Calculated properties

| Formula | Case | Functional | Remark | Result |
|---|---|---|---|---|
| bare NiAl(110) | C atom (in C2H6ClSi; bonded to 3 H and Si; one of 2 alike) of reacted SiMe2Cl2 (split into C2H6ClSi (on Al and Ni) and Cl (on Al and Ni)), coverage 1.08 per nm² | RPBE ΔSCF on r²SCAN+rVV10 geometries | its lab check passed, but had no case like this; other products may be lower | C 1s binding energy (referenced to the Fermi level, calibrated to one measured line) 283.82 eV |
| hydroxylated monoclinic HfO2(-111), with 2.3 terminal OH and 2.3 bridging OH per nm² | C atom (in C3H7Cl2Si; bonded to 2 H and 2 C) of the adsorbed product of the step O-H* + Si(nPr)Cl3 → O-Si(nPr)Cl2* + HCl, coverage 0.76 per nm² | PBEsol ΔSCF on r²SCAN+rVV10 geometries | its lab check passed, but had no case like this; the product may have lower forms | E_B(C 1s) (adsorbate-free surface E_vac = 0, calibrated to one experimental line) 289.36 eV |
| Mo(110) surface with a 1/2 ML (2×1) oxygen overlayer in threefold sites | C atom (bonded to O and Mo, and to 3 Mo of the surface) of intact adsorbed Mo(CO)6, coverage = 0.89/nm2 | r²SCAN ΔSCF on r²SCAN+rVV10 geometries | its lab check passed, but had no case like this; at best metastable, as a reacted form is lower | C 1s binding energy (referenced to the Fermi level, calibrated to one measured line) 284.47 eV |
| α-cristobalite SiO2(101) with 4.9 single silanols per nm² | C atom (in C2H5Cl3Ta; bonded to 2 H, C and Ta) of the adsorbed product of the step O-TaCl4* + BEt3 → O-TaEtCl3* + BEt2Cl (earlier: TaCl5 binds at O-H and loses Cl as HCl), coverage 0.61 per nm² | PBEsol ΔSCF on r²SCAN+rVV10 geometries | its lab check passed, but had no case like this; the product may have lower forms | E_B(C 1s) (adsorbate-free surface E_vac = 0, calibrated to one experimental line) 289.73 eV |
| CoSi₂(111) (bare, Si-Co-Si termination) | C atom (bonded to 3 H and N; one of 6 alike) of intact adsorbed SiH(NMe2)3, coverage = 0.91/nm2 | r²SCAN ΔSCF on r²SCAN+rVV10 geometries | its lab check passed, but had no case like this; at best metastable, as a reacted form is lower; the hole is probably overscreened in this small cell | C 1s binding energy (referenced to the Fermi level, calibrated to one measured line) 286.11 eV |
| Ir(111), with a quarter layer of O in fcc hollows (2×2) | C atom (bonded to 2 O and C) of intact adsorbed acetic acid, coverage 0.98 per nm² | PBEsol ΔSCF on r²SCAN+rVV10 geometries | at best metastable, as a reacted form is lower | C 1s binding energy (referenced to the Fermi level, calibrated to one measured line) 287.64 eV |
| clean RuAl(110) surface | C atom (in C5H5; bonded to H and 2 C, and to Ru of the surface; one of 5 alike) of reacted MgCp2 (split into C5H5Mg (on Al and Ru) and C5H5 (on Ru)), coverage = 1.00/nm2 | RPBE ΔSCF on r²SCAN+rVV10 geometries | its lab check passed, but had no case like this; other products may be lower | C 1s binding energy (referenced to the Fermi level, calibrated to one measured line) 284.34 eV |
| Si₃N₄(0001) (β phase, NH₂: 6.0 nm⁻², NH: 6.0 nm⁻²) | C atom (in C9H17HfN2; bonded to H, 2 C and Hf; one of 5 alike) of the adsorbed product of the step N-H* + HfCp(NMe2)3 → N-Hf(C5H5)(NMe2)2* + HNMe2, coverage = 0.67/nm2 | r²SCAN ΔSCF on r²SCAN+rVV10 geometries | its lab check passed, but had no case like this; the product may have lower forms | E_B(C 1s) (adsorbate-free surface E_vac = 0, calibrated to one experimental line) 288.98 eV |
| Ru(0001) (clean surface) | C atom (bonded to F, and to 3 Ru of the surface) of intact adsorbed CF, coverage = 0.99/nm2 | PBEsol ΔSCF on r²SCAN+rVV10 geometries | its lab check passed, but had no case like this | C 1s binding energy (referenced to the Fermi level, calibrated to one measured line) 285.09 eV |
| gaseous dichlorodimethylsilane (SiMe2Cl2) | C atom (bonded to 3 H and Si; one of 2 alike), gas phase, single molecule | HSE06 ΔSCF on r²SCAN+rVV10 geometries | - | C 1s XPS binding energy on the vacuum scale with single-line experimental calibration 290.55 eV; XPS chemical shift of C 1s vs. C bonded to 4 H in CH₄(g) -0.29 eV |
| clean TiN(100) surface | C atom (bonded to 2 F and C, and to Ti of the surface; one of 2 alike) of intact adsorbed hexafluorobutadiene, coverage = 0.86/nm2 | PBEsol ΔSCF on r²SCAN+rVV10 geometries | its lab check passed, but had no case like this; partly dissociated, with a bond stretched by over 18%; at best metastable, as a reacted form is lower | C 1s binding energy (referenced to the Fermi level, calibrated to one measured line) 287.30 eV |
| clean AlN(101̄0) surface | C atom (in C2H5O; bonded to 2 H, O and C) of reacted EtOH (split into C2H5O (on Al) and H (on N)), coverage = 1.08/nm2 | r²SCAN ΔSCF on r²SCAN+rVV10 geometries | its lab check passed, but had no case like this; other products may be lower | E_B(C 1s) (adsorbate-free surface E_vac = 0, calibrated to one experimental line) 290.89 eV |
| hydroxylated monoclinic ZrO₂(1̄11) surface (4.5 bridging OH/nm²) | C atom (bonded to H and 2 C) of intact adsorbed acetylacetone (enol), coverage = 0.75/nm2 | HSE06 ΔSCF on r²SCAN+rVV10 geometries | its lab check passed, but had no case like this; at best metastable, as a reacted form is lower; a bond of the surface opens | E_B(C 1s) (adsorbate-free surface E_vac = 0, calibrated to one experimental line) 289.29 eV |
| amorphous Al₂O₃ bearing 7.2 OH groups per square nanometer | C atom (in a molecule with no bond to the surface; bonded to 3 F and C) of intact adsorbed CF3COOH, coverage = 0.90/nm2 | HSE06 ΔSCF on r²SCAN+rVV10 geometries | its lab check passed, but had no case like this; one small patch, and a learned potential made the glass; the surface is metastable, as it has a lower form; at best metastable, as a reacted form is lower | E_B(C 1s) (adsorbate-free surface E_vac = 0, calibrated to one experimental line) 298.26 eV |
| bare W(110) | C atom (bonded to H and 2 C, and to 2 W of the surface) of intact adsorbed Ru(EtCp)2, coverage 0.88 per nm² | PBEsol ΔSCF on r²SCAN+rVV10 geometries | its lab check passed, but had no case like this; partly dissociated, with a bond stretched by over 18% | C 1s binding energy (referenced to the Fermi level, calibrated to one measured line) 284.92 eV |
| bare amorphous InGaZnO4 | C atom (bonded to 3 H and C; C-C 1.52 Å) of intact adsorbed AlMe2(OiPr), coverage 0.86 per nm² | r²SCAN ΔSCF on r²SCAN+rVV10 geometries | its lab check passed, but had no case like this; one small patch, and a learned potential made the glass | E_B(C 1s) (adsorbate-free surface E_vac = 0, calibrated to one experimental line) 290.02 eV |
| bare TaC(100) | - | PBEsol ΔSCF on r²SCAN+rVV10 geometries | its lab check passed, but had no case like this | bulk C 1s core-level BE (interior component, zero at the Fermi level, one-line calibration to experiment) 283.42 eV |
| Si₀.₅Ge₀.₅(100)-2×1 with 1 ML of H (one on every dimer atom) | C atom (in C5H11O2; bonded to H, 2 O and C) of reacted tBuCOOH (turned into C5H11O2 (with H from the slab, on Si)), coverage = 0.82/nm2 | HSE06 ΔSCF on r²SCAN+rVV10 geometries | one random arrangement of the alloy; other products may be lower | E_B(C 1s) (adsorbate-free surface E_vac = 0, calibrated to one experimental line) 292.40 eV |
| gaseous isopropoxodimethylaluminium dimer ([AlMe2(OiPr)]2) | C atom (bonded to H, O and 2 C; one of 2 alike), isolated molecule | PBEsol ΔSCF on r²SCAN+rVV10 geometries | its lab check passed, but lacked some of these elements | C 1s XPS binding energy on the vacuum scale with single-line experimental calibration 292.43 eV; XPS chemical shift of C 1s vs. C bonded to 4 H in CH₄(g) 1.59 eV |
| Cu(111) (clean surface) | C atom (bonded to N, and to 3 Cu of the surface) of intact adsorbed CN, coverage = 1.14/nm2 | RPBE ΔSCF on r²SCAN+rVV10 geometries | its lab check passed, but had no case like this | C 1s binding energy (referenced to the Fermi level, calibrated to one measured line) 283.98 eV |
| fully H-covered Si(110) (one terminal H per top Si) | C atom (in C5H9O2; bonded to 2 C and O) of reacted acetylacetone (enol) (turned into C5H9O2 (with H from the slab, on Si)), coverage = 0.80/nm2 | PBEsol ΔSCF on r²SCAN+rVV10 geometries | other products may be lower | E_B(C 1s) (adsorbate-free surface E_vac = 0, calibrated to one experimental line) 290.98 eV |
| clean NiSi(010) surface (indexed in Pnma with b as the shortest axis) | C atom (in C4F5; bonded to 2 F and C, and to Si of the surface) of reacted hexafluorobutadiene (split into C4F5 (on Ni and Si) and F (on Si)), coverage = 0.89/nm2 | r²SCAN ΔSCF on r²SCAN+rVV10 geometries | its lab check passed, but had no case like this; the thin slab distorts; the surface is metastable, as it has a lower form; other products may be lower | C 1s binding energy (referenced to the Fermi level, calibrated to one measured line) 287.65 eV |
| bare rutile-phase TiO₂ (110) substrate | C atom (in C6H18HfN3; bonded to 3 H and N; one of 6 alike) of the adsorbed product of the step Hf(NMe2)4 → Hf(NMe2)3* + NMe2*, coverage = 0.87/nm2 | HSE06 ΔSCF on r²SCAN+rVV10 geometries | its lab check passed, but had no case like this; the product may have lower forms | E_B(C 1s) (adsorbate-free surface E_vac = 0, calibrated to one experimental line) 290.92 eV |
| bare Co(0001) | C atom (bonded to H, C and N, and to Co of the surface; one of 2 alike) of intact adsorbed pyrrole, coverage 1.19 per nm² | r²SCAN ΔSCF on r²SCAN+rVV10 geometries | its lab check passed, but had no case like this | C 1s binding energy (referenced to the Fermi level, calibrated to one measured line) 285.28 eV |
| gaseous diethoxy(methyl)silane (SiHMe(OEt)2) | C atom (bonded to 3 H and C; one of 2 alike), isolated molecule | RPBE ΔSCF on r²SCAN+rVV10 geometries | - | C 1s XPS binding energy on the vacuum scale with single-line experimental calibration 290.58 eV; XPS chemical shift of C 1s vs. C bonded to 4 H in CH₄(g) -0.26 eV |
| bare Rh(111) | C atom (in C2H6NSi; bonded to 3 H and N; one of 2 alike) of reacted SiH3(NMe2) (split into C2H6NSi (on Rh) and 3 × H (on Rh)), coverage 1.01 per nm² | PBEsol ΔSCF on r²SCAN+rVV10 geometries | its lab check passed, but had no case like this; other products may be lower; the hole is probably overscreened in this small cell; a charge-transfer final state, so the main line may lie higher | C 1s binding energy (referenced to the Fermi level, calibrated to one measured line) 285.73 eV |